We ran PBEsol on Ta2WNb3C3N3 [P31m] and found that its a is 5.175 Å and its c-axis lattice parameter is 5.459 Å.